Computed values

At the r²SCAN on r²SCAN+rVV10 geometries level, a C atom (bonded to 3 H and C) of intact adsorbed Si(nPr)Cl3 on hydroxylated anatase TiO2(001), with 4.7 terminal OH per nm² (coverage 0.78 per nm²) (remark: the real surface's full reconstruction is left out) shows a net Bader charge of the carbon atom in the ground state of 0.03 e, a Q_Bader of C (final state, incl. core-hole charge) of -1.08 e and a Bader electron gain ΔN of the adsorbate in response to core ionization (overestimates the transferred charge) of 0.09.